DFT results

* ordered InSe0.75S0.25 in P1, #1: r2SCAN+D4 (remark: doubtful: it includes the strain energy of another functional's geometry) ΔE_f -0.67 eV/atom
* Ag8P in I4/mmm: PET-OMat-S (machine-learned potential) ΔE_f 0.08 eV/atom